Computed values

Q: What does r2SCAN+rVV10 give for ZnInAsTe in R3m?
A: The net magnetic moment μ is 0.0 μ_B/atom.

Task: estimate the DFT (r2SCAN) result for tetragonal Ni3Al4 in I4/mmm.
Answer: volume per atom 13 Å^3/atom

Q: What does DFT (r2SCAN) give for Pt4Si in Pmma (remark: the magnetic order is undecided)?
A: The net magnetic moment μ is 0.0 μ_B/atom.

Task: estimate the DFT (r2SCAN) result for the (10-1) surface of Y3Mg2NbN6 in C2/m.
Answer: surface energy γ 1.0 J/m2

Task: estimate the DFT (r2SCAN) result for monoclinic Y2ZrSnO6 in C2.
Answer: rigidity modulus 72 GPa and elastic modulus 184 GPa

Q: What does DFT (r2SCAN) give for tetragonal MgMn2Ga in I4/mmm?
A: The largest atomic magnetic moment is 3.84 μ_B, the volume magnetization μ_0M is 0.00 T, the magnitude of the spin polarisation of the Fermi-level density of states is 0.00 % and the energy gain of the FM state over the most stable alternative spin configuration is -12 meV per magnetic atom.

Q: What does DFT (r2SCAN) give for a tetragonal CrRhPt2(212) slab in P4/mmm?
A: The surface energy γ is 2.2 J/m2.

Task: estimate the r2SCAN+rVV10 result for monoclinic ZrNbMoS5 in C2/c.
Answer: mass density 4.76 g/cc, energy above the convex hull of competing phases 48 meV per atom, cohesive energy 5.61 eV atom⁻¹ and Fermi-level density of states 0.10 per eV per atom

Q: What does r2SCAN+rVV10 give for Fr2KSb in P4/nmm?
A: The mass density is 5.58 g/cc and the energy above the convex hull of competing phases is -8 meV per atom.

Task: estimate the DFT (r2SCAN) result for cubic Ti3VNi2 in Fd-3m (remark: the magnetic order is undecided).
Answer: net magnetic moment μ 0.5 μ_B/atom

Q: What does DFT (r2SCAN) give for triclinic ScTi3N5 in P-1?
A: The mass density is 4.35 g/cc, the energy above the convex hull of competing phases is 80 meV per atom and the cohesive energy is 6.40 eV atom⁻¹.

Task: estimate the HSEsol result for orthorhombic vanadium monoxide (VO) in Pmmn.
Answer: computed smallest direct gap 3.30 eV, mass density 5.85 g/cc and energy above the convex hull of competing phases -55 meV per atom
In experiments on VO (rock-salt, Fm-3m), the density is 5.6 g/cm³ (stoichiometric VO1.00 with many lattice vacancies, pycnometry).

Q: What does DFT (r2SCAN) give for kotulskite (PdTe) in P63/mmc?
A: The net magnetic moment μ is 0.0 μ_B/atom.

Q: What does r2SCAN+rVV10 give for monoclinic BiNbO3 in P2_1/c?
A: The E_f is -2.2 eV atom⁻¹.

Task: estimate the r2SCAN+U result for orthorhombic LiCu3Mn5O12 in I2_12_12_1.
Answer: rigidity modulus 59 GPa and elastic modulus 157 GPa

Task: estimate the r2SCAN+U result for CrWO4 in Cmmm.
Answer: spin-spiral stabilization energy relative to the most stable collinear configuration 0.0 meV per magnetic atom, spin-spiral twist rate q 0 ° per nm, deviation from collinearity of the nearest mutually rotated spins in the spin spiral 0.00 ° and fractional lowering of the spin-twist energy by competing exchange 45 %